With r²SCAN+rVV10 shifted to the HSE06 gap, we obtain for α-NH$_{4}$B$_{5}$O$_{6}$(OH)$_{4}$·2H$_{2}$O a refractive index in the long-wavelength limit of 1.46, an electronic part of the relative permittivity (ε$_{el}$) of 2.15, a n at 589 nm of 1.47, a birefringence in the long-wavelength limit of 0.046, a birefringence Δn at 589 nm of 0.048 and a V-number of 87. In the lab, it shows a refractive index of 1.431 (single crystal, at 589 nm, middle principal value).
Calculations on Sb3 Te6 Y1 in #11 with r²SCAN+rVV10 shifted to the HSE06 gap yield a refractive index in the long-wavelength limit of 4.32, an electronic part of the relative permittivity (ε$_{el}$) of 18.6, a n at 589 nm of 5.00, a birefringence in the long-wavelength limit of 0.164, a birefringence Δn at 589 nm of 0.490 and a threshold energy for direct absorption of 1 per micrometer of 0.91 eV.
Calculations on Al2 O11 Te4 in #14 with r²SCAN shifted to the HSE06 gap yield a refractive index in the long-wavelength limit of 1.97, an electronic part of the relative permittivity (ε$_{el}$) of 3.89, a n at 589 nm of 2.03, a birefringence in the long-wavelength limit of 0.070, a birefringence Δn at 589 nm of 0.082 and a V-number of 25.
With r²SCAN shifted to the HSE06 gap, we obtain for Na2TaPN4 in I-4 a refractive index in the long-wavelength limit of 2.11, an electronic part of the relative permittivity (ε$_{el}$) of 4.45, a n at 589 nm of 2.18, a birefringence in the long-wavelength limit of 0.019, a birefringence Δn at 589 nm of 0.020 and a V-number of 23.
Calculations on potassium cadmium nickel chloride (KCdNiCl$_{6}$) in #5 with r²SCAN+U+rVV10 shifted to the HSE06 gap yield a refractive index in the long-wavelength limit of 2.01, an electronic part of the relative permittivity (ε$_{el}$) of 4.04, a n at 589 nm of 1.73, a birefringence in the long-wavelength limit of 0.447, a birefringence Δn at 589 nm of 0.476 and a threshold energy for direct absorption of 1 per micrometer of 1.53 eV.
With r²SCAN+rVV10 shifted to the HSE06 gap, we obtain for C$_{4}$H$_{16}$Cl$_{6}$N$_{2}$Ti in #58 a refractive index in the long-wavelength limit of 1.75, an electronic part of the relative permittivity (ε$_{el}$) of 3.05, a n at 589 nm of 1.80, a birefringence in the long-wavelength limit of 0.018, a birefringence Δn at 589 nm of 0.025 and a V-number of 17.
With r²SCAN+rVV10 shifted to the HSE06 gap, we obtain for S3 Sb1 Y1 in #11 a refractive index in the long-wavelength limit of 3.00, an electronic part of the relative permittivity (ε$_{el}$) of 9.03, a n at 589 nm of 3.45, a birefringence in the long-wavelength limit of 0.255, a birefringence Δn at 589 nm of 0.454 and a threshold energy for direct absorption of 1 per micrometer of 1.92 eV.
Calculations on cesium zinc indium chloride (CsZnInCl$_{4}$) in #11 with r²SCAN+rVV10 shifted to the HSE06 gap yield a refractive index in the long-wavelength limit of 1.86, an electronic part of the relative permittivity (ε$_{el}$) of 3.47, a n at 589 nm of 1.92, a birefringence in the long-wavelength limit of 0.037, a birefringence Δn at 589 nm of 0.047 and a V-number of 19.
With r²SCAN+rVV10 shifted to the HSE06 gap, we obtain for C$_{6}$H$_{2}$F$_{4}$ in #14 a refractive index in the long-wavelength limit of 1.67, an electronic part of the relative permittivity (ε$_{el}$) of 2.80, a n at 589 nm of 1.71, a birefringence in the long-wavelength limit of 0.382, a birefringence Δn at 589 nm of 0.419 and a V-number of 26.
Calculations on O8 P2 Pb1 Th1 in #2 with r²SCAN shifted to the HSE06 gap + spin-orbit coupling yield a refractive index in the long-wavelength limit of 1.87, an electronic part of the relative permittivity (ε$_{el}$) of 3.51, a n at 589 nm of 1.90, a birefringence in the long-wavelength limit of 0.038, a birefringence Δn at 589 nm of 0.039 and a V-number of 49.
With r²SCAN shifted to the HSE06 gap, we obtain for F6 K2 Te1 in #159 a refractive index in the long-wavelength limit of 1.55, an electronic part of the relative permittivity (ε$_{el}$) of 2.40, a n at 589 nm of 1.57, a birefringence in the long-wavelength limit of 0.072, a birefringence Δn at 589 nm of 0.078 and a V-number of 44.
With r²SCAN+rVV10 shifted to the HSE06 gap, we obtain for As1 Cl13 P1 Ta1 in #36 a refractive index in the long-wavelength limit of 1.88, an electronic part of the relative permittivity (ε$_{el}$) of 3.54, a n at 589 nm of 1.94, a birefringence in the long-wavelength limit of 0.008, a birefringence Δn at 589 nm of 0.007 and a V-number of 20.